DFT results

At the PET-MAD-S 1.6 (machine-learned potential) level, LiZnC12 (space group P6/mmm) shows an E_f of -0.01 eV per atom.

At the rSCAN level, Sn3S2Se (space group C2/m) shows an electron effective mass of 0.22 m_0.

According to vdW-DF, ZnSiSb2 (space group P4/mmm) (remark: doubtful) has an average Fermi velocity of 8.502 10⁵ m/s.

According to DFT (LDA), double perovskite Ca2TiSiO6 (biaxial ε_∥ = +4.5%, (001) plane) (remark: doubtful) has a directional harmonic mean hole mass ⟨1/m_h*⟩⁻¹ of 1.132 m_0.

At the DFT-PBE level, Ba2HgB2O6 (space group R-3m) (at 12 GPa) shows a relative volume variation of -11.99 %.

At the DFT-PBE level, ScAgO2 (space group P6_3/mmc) shows a computed smallest valence-to-conduction band gap at the same k-point of 2.588 eV.

At the DFT-r2SCAN level, VNbN2 (space group P-3m1) (using the VMoN2 cell parameters) shows a N(E) within ~0.2 eV of E_F of 0.405 states/eV per atom and an average Fermi velocity of 2.935 10⁵ m/s.

At the DFT-PBE level, MoCr3O8 (space group Pm) shows a N(E) within ~0.4 eV of E_F of 0.371 states/eV per atom, a spin polarisation near the Fermi level of 68.93 % and a largest local spin magnetic moment μ_spin of 2.057 Bohr magnetons.